DFT results

We ran r²SCAN ΔSCF on HSE06 geometries on a Si atom (bonded to 2 O at 1.64 Å and 2 Si at 2.43 to 2.44 Å; 0.8 Å into the Si from the interface) in a stack of SiO2 on Si(001) (model 2) (remark: atoms' shifts narrowly missed their lab check; one small model of the interface; the frozen core made Si's shifts 12% too large in test molecules) and found that its Si 2p core-level shift with respect to the mean binding energy in the silicon interior is 2.06 eV.